H2S adsorbate on a clean bixbyite Y2O3(111) slab, coverage 0.52 per nm², reacted: split into SH (on Y) and H (on O), 1 S-H bond opened by ωB97M-V//r2SCAN+rVV10 (remark: not checked against measurements; other products may be lower) -> ΔE_ads, reactive, from the gas phase (exothermic < 0) -2.86 eV
rutile MgF2 in P42/mnm, Cl on F's site by DD-RSH-CAM (remark: a charge may not be stable; the carriers may be the host's own; the host's gap may be too wide) -> E(2+/+) - E_VBM 4.38 eV, E_CBM - E(2+/+) 9.82 eV
amorphous indium gallium zinc oxide with an atomic ratio of In:Ga:Zn = 3:1:1, In atom (bonded to 6 O; to 5 O without the defect; 3.78 Å from the defect) at an O vacancy (charge +2; the missing O was bonded to 2 In, 1 Ga and 1 Zn; nearest metals Zn at 2.1 Å, In at 2.4 Å, Ga at 2.5 Å, In at 2.7 Å and Zn at 3.3 Å) by r²SCAN (remark: such values missed their lab check, which had only other elements; a learned potential made the glass; includes a lasting rearrangement of the glass) -> ¹¹⁵In quadrupolar coupling constant C_Q 100 MHz, EFG asymmetry parameter η 0.10
amorphous Si3N4 with 4.3 F and 4.3 NH per nm², reaction RuO4 → RuO4* (in which the surface's N-Si bond parts), 1.16 nm² cell by HSE06-D3(BJ)//r2SCAN+rVV10 (remark: not checked against measurements; its edge-sharing tetrahedra may be unusually reactive; one patch of a glass that a learned potential made; the slab has a lower form) -> adsorbed-product state energy with respect to the isolated reactants -0.69 eV
C_Cl in free-standing monolayer BiOCl by HSE (remark: the same atoms are lower as another defect; not checked against measurements) -> formation energy when neutral (from graphite and Cl2 gas) 7.55 eV
aqueous cleavage of the Si-H bond of Si(OSiH3)(SiH3)(OH)-H (a cluster model of silicon with oxygen) by OH⁻, 3 further explicit waters, etchant at 1 mol/L, associative path by ωB97M-V/C-PCM//B3LYP-D4 (remark: this method missed its lab check) -> Gibbs free energy of activation ΔG‡ at 25 °C for the greatest climb from the reactants or any previously reached minimum 40.0 kJ mol⁻¹, log10 of the pseudo-first-order Eyring rate constant per bond in s⁻¹ at 25 °C and 1 mol/L etchant 5.8
oxidative attack of H2O2 on the Si–Si bond of the SiGe model cluster SiH(GeH3)(SiH3)-SiH3 in aqueous solution, 3 further explicit waters, etchant at 1 mol/L, multistep oxidation by ωB97M-V/SMD//B3LYP-D4 (remark: this method missed its lab check) -> electronic energy of the entrance-channel complex relative to the separated-reactant asymptote -24.0 kJ mol⁻¹, electronic energy of the first saddle point (Si–O bond making with 2 H transfers) relative to the separated-reactant asymptote 53.0 kJ mol⁻¹, electronic energy of the intermediate relative to the separated reactants (with the bond whole) 50.3 kJ/mol, electronic energy of the second transition state relative to the separated reactants (Si-O forms, Si-Si breaks, O-O breaks and H transfer) 75.3 kJ/mol, product complex (PC) electronic energy relative to infinitely separated reactants -512.6 kJ mol⁻¹
single oxygen vacancy flanked by 2 N that substitute for 2 O, near the interface of amorphous Al2O3 on amorphous InGaZnO4, 2.0 Å into the amorphous Al2O3 from interface 1 by HISS (remark: one site in one model; a lower structure may be missing; includes a wider rearrangement of the stack; not checked against measurements) -> ΔE_pass vs. gas-phase N2 and O2 molecules, negative if exothermic, EF at the mid-gap of a-InGaZnO4 7.97 eV
W at the (11-23)[1-100] symmetric tilt grain boundary of hcp Ru, one solute atom per 0.83 nm² by RPBE (remark: the same calculation in r2SCAN missed its lab check) -> E_seg at the most favorable segregation site, relative to a substitutional site in bulk Ru (negative if bound) -0.27 eV
InMe3 adsorbed on Si(100)-(2×1), with one Cl on each dimer atom, coverage 0.85 per nm², reacted: split into InC2H6Cl (with Cl from the surface, unbound) and CH3 (on Si), 1 In-C bond opened by ωB97M-V//r2SCAN+rVV10 (remark: not checked against measurements; other products may be lower) -> ΔE_ads, reactive, from the gas phase (exothermic < 0) -1.41 eV
amorphous ternary oxide containing gallium and zinc in a mole ratio of 1 to 2, O atom (bonded to 1 Ga and 2 Zn; 3.78 Å from the defect) at an O vacancy (charge +2; the missing O was bonded to 1 Ga and 3 Zn; nearest metals Ga at 2.1 Å, Zn at 2.2 Å, Zn at 2.4 Å, Zn at 3.1 Å and Zn at 3.1 Å) by r²SCAN (remark: such values missed their lab check; a learned potential made the glass; the sign means little, as η is near 1) -> C_Q (e²qQ/h) of ¹⁷O -4.73 MHz, EFG asymmetry parameter η 0.97
the gas-phase reaction Hf(CH3O)3Cp + cyclo[OSiH2OSiH2] → Hf(OSiH2OSiH2OCH3)(CH3O)2Cp, second reactant: a molecular model of a siloxane ring of two Si; surface modeled: silica by ωB97M-V//ωB97X-D3(BJ) (remark: not checked against measurements) -> enthalpy of reaction at 298 K -169.2 kJ mol⁻¹, free enthalpy of reaction ΔrG at 100 °C and 1 bar -101.0 kJ mol⁻¹, free enthalpy of reaction ΔrG at 200 °C and 1 bar -82.3 kJ mol⁻¹, free enthalpy of reaction ΔrG at 300 °C and 1 bar -63.7 kJ mol⁻¹, free enthalpy of reaction ΔrG at 400 °C and 1 bar -45.2 kJ mol⁻¹
clean NiSi(010) surface (indexed in Pnma with b as the shortest axis), surface Ni atom (bonded to 4 Si, and to Cl of the adsorbate; 0.1 Å above the adsorbate-free surface's top heavy atom) beside reacted SiCl4 (split into Cl3Si (on Ni and Si) and Cl (on Si)), coverage 0.89 per nm² by RPBE ΔSCF on r2SCAN+rVV10 geometries (remark: its lab check passed, but had no case like this; the thin slab distorts; the surface is metastable, as it has a lower form; its calibration, in a metal, may not carry over; other products may be lower) -> BE(Ni 2p3/2) relative to the Fermi edge with single-line experimental calibration 852.81 eV
α-cristobalite SiO2 (101) with silanol number αOH = 4.9 nm⁻² (single silanols), Hf atom (in C6H20Hf2N3O3; bonded to 2 O and 3 N) of the adsorbed product of the step Hf-O-H* + Hf(NMe2)4 → Hf-O-Hf(NMe2)3* + HNMe2 (earlier: HfCl4 binds at O-H and loses Cl as HCl, then H2O replaces the grafted group's Cl with OH, releasing HCl (three times)), coverage 0.61 per nm² by r2SCAN on r2SCAN+rVV10 geometries (remark: the product may have lower forms) -> Q_Bader of Hf (ground state) 2.42 e, Bader charge on core-ionised Hf, counting the hole's positive charge 2.44 e, Bader electron gain ΔN of the adsorbate in response to core ionization (overestimates the transferred charge) 0.11
a free-standing (101) film of 8 cation layers cut from polar orthorhombic (Pca21) ZrO2, polar axis c, at -1.5% biaxial strain, with 1 × (OH⁻ added on the positive face and H⁺ added on the negative face) per 36 Å² cell by LDA on r2SCAN+rVV10 geometries (remark: not checked against measurements; rough, as the bare film leaves this phase) -> E_ads per charge pair put on the faces of the bare film by taking up H2O (negative if favourable) -3.037 eV
amorphous form of InGaZnO4, In atom (with a share of the trapped electrons; neighbours O at 2.09, 2.12 and 2.19 Å; nearest metal Zn at 2.65 Å; 1.49 Å from the defect) at an O vacancy (charge 0; the missing O was bonded to 1 In and 3 Zn; nearest metals In at 1.5 Å, Zn at 2.0 Å, Zn at 2.1 Å, Zn at 2.2 Å and Ga at 3.9 Å) by HSE06 on r2SCAN geometries (remark: such values missed their lab check, which had only other elements; a learned potential made the glass) -> ¹¹⁵In quadrupolar coupling constant C_Q -247 MHz, EFG asymmetry parameter η 0.69
bond scission in adsorbed C2H4 to give 2 CH2* on Mo(111) by rev-vdW-DF2 (remark: not checked against measurements) -> ΔrE for separately adsorbed species 0.20 eV
Al in Fm-3m, substitutional Se solute on the Al site at a coherent (111) twin boundary by PBEsol on rescaled r2SCAN geometries (VASP) (remark: not checked against measurements; the reference site may not be converged; a lower structure may be missing) -> segregation energy at the site closest to the fault plane (negative = bound) -0.075 eV
zinc blende AlAs in F-43m, phosphorus-on-aluminum substitution (PAl), charge +2 by GGA-PBEsol -> P self-force constant (same in all directions) 11.0 eV/Å²
the reaction CH3C(O)CC(CH3)O* → CH3C(O)CC(CH2)O* + H* on Ir(211) by rev-vdW-DF2 (remark: the barrier may be too low, as DFT didn't follow the whole path) -> C–H distance in the transition state, breaking bond 1.93 Å, TS imaginary mode frequency with a frozen slab (absolute value) 105 cm⁻¹, net adsorbate charge at the transition state from Bader analysis -0.73 e, zero-point vibrational energy correction to the forward reaction barrier -0.17 eV
model native oxide of W: a-WO3, 4.1 OH nm⁻², reaction O-H* + Hf(NMe2)4 → O-Hf(NMe2)3* + HNMe2 (Hf(NMe2)4 = tetrakis(dimethylamido)hafnium) at a full inhibitor layer of acetic acid (bound by AcOH + OH* → C2H3O2* + H2O; 3.4 per nm²), less one molecule per cell,, 1.46 nm² cell by HSE06-D3(BJ)//r2SCAN+rVV10 (remark: not checked against measurements; from a constrained structure, not a true saddle; its electronic state is in doubt; may be too low, as electrons probably enter the slab's coarsely sampled conduction band; one patch of a glass that a learned potential made; the constraint may raise the top) -> transition-state energy relative to the separated reactants -0.36 eV, barrier height measured from the adsorbed state 1.09 eV, ETS(inhibited) − ETS(uninhibited), each at its best site 0.89 eV
intermediate of the gas-phase ligand exchange Ir(acac)(CO)2 + SiH3N(CH3)2 → Ir(N(CH3)2)(CO)2 + SiH3OC(CH3)(CHC(CH3)(O)), singlet, with both the old and the new bonds; acac: acetylacetonate by ωB97X-D3(BJ) -> d(Ir–O) for the bond broken by the reaction 2.08 Å, MBO(Ir–O) for the bond broken during the reaction 0.35, d(Si–N) for the bond broken by the reaction 1.93 Å, MBO(Si–N) for the bond broken during the reaction 0.67, distance between the Ir and N atoms that become bonded in the reaction 2.12 Å, Ir-N MBO (bond formed on reaction) 0.48
LaIrIn5 in P4/mmm, r2SCAN structure by GGA-PBEsol -> average carrier speed at the Fermi level 7.78 ×10⁵ m/s
the gas-phase dissociative ionization e⁻ + BF(NH2)2 → BF(NH2)⁺ + NH2 + 2 e⁻ by PBE0-D3(BJ)//ωB97X-D3(BJ) (remark: not checked against measurements) -> thermodynamic threshold (T = 0 K) 12.70 eV
isolated neutral Cl–Ar atom pair, lowest electronic state found by scalar-relativistic r2SCAN -> energy of the next electron configuration found above the lowest at 0.45 Å separation 0.60 eV, energy of the next electron configuration found above the lowest at 0.7 Å separation 0.64 eV, energy of the next electron configuration found above the lowest at 0.8 Å separation 0.15 eV, energy of the next electron configuration found above the lowest at 0.9 Å separation 0.69 eV, energy of the next electron configuration found above the lowest at 1 Å separation 0.29 eV, energy of the next electron configuration found above the lowest at 1.1 Å separation 0.75 eV
gas-phase dissociative ionization e⁻ + ZnMe(nPr) → ZnMe + nPr⁺ (rearranged) + 2 e⁻ by ωB97M-V//ωB97X-D3(BJ) (remark: not checked against measurements) -> thermodynamic threshold (T = 0 K) 10.01 eV
amorphous In-Zn oxide (In:Zn = 2:1), O atom (bonded to 3 In and 1 Zn; 3.42 Å from the defect) at interstitial H (charge +1; as a hydroxyl; nearest metals In at 2.6 Å, In at 2.6 Å, Zn at 2.7 Å, Zn at 2.8 Å and Zn at 3.0 Å) by LAK on r2SCAN geometries (remark: such values missed their lab check; a learned potential made the glass; includes a lasting rearrangement of the glass) -> C_Q (e²qQ/h) of ¹⁷O -0.96 MHz
the gas-phase dissociative ionization e⁻ + HfCl2(OMe) → HfCl(OMe) + Cl⁺ + 2 e⁻ by PBE0-D3(BJ)//ωB97X-D3(BJ) (remark: not checked against measurements; the spin-orbit correction may lower a closed shell slightly too much) -> thermodynamic threshold (T = 0 K) 18.25 eV
amorphous indium gallium zinc oxide with an atomic ratio of In:Ga:Zn = 1:3:6, Zn atom (bonded to 5 O; 2.84 Å from the defect) at interstitial H (charge +1; as a hydroxyl; nearest metals Zn at 2.2 Å, Zn at 2.4 Å, Zn at 2.4 Å, Ga at 2.6 Å and Zn at 2.8 Å) by r²SCAN (remark: not checked against measurements; a learned potential made the glass; includes a lasting rearrangement of the glass; without the cell's charged background, about 0.2 eV higher per unit of positive charge; with the core hole its sign may differ) -> initial-state chemical shift of the Zn 1s binding energy from its mean in the defect-free film -0.51 eV, initial-state chemical shift of the Zn 1s XPS binding energy from the same atom's defect-free value 0.06 eV
Ga2O3 in C2/m, cleavage on the (001) plane, β-gallia-type structure, axes b < c < a, β = 104°, cut between atomic planes 0.71 Å apart, with O outermost on both sides by r2SCAN+rVV10 on r2SCAN geometries (remark: not checked against measurements; may depend on the slab's thickness) -> ideal work of separation to form two surfaces relaxed with (1×1) periodicity 3.17 J m-2
SiO2 on Si(111) (model 2), model's 33 Si atoms bonded to four O in the amorphous SiO2 in a stack by PBEsol on HSE06 geometries (remark: atoms' shifts narrowly missed their lab check; one small model of the interface; the frozen core made Si's shifts 12% too large in test molecules; includes this model's interface dipole) -> average initial-state binding-energy shift ΔEB of the Si 2p level from its mean in the silicon interior 1.38 eV, minimum initial-state ΔBE(Si 2p) vs. mean line in the Si interior 1.07 eV, maximum initial-state Si 2p core-level shift relative to the mean line inside the Si 1.76 eV
gaseous Ni(CO)2(NMe3), name: dicarbonyl(trimethylamine)nickel by PBE0-D3(BJ)//ωB97X-D3(BJ) (remark: not checked against measurements; the double hybrid and the other functionals disagree; more diffuse functions might bind the anion more; the ion is at best metastable; a dipole-bound anion wouldn't show in this basis) -> adiabatic electron affinity Eea 0.04 eV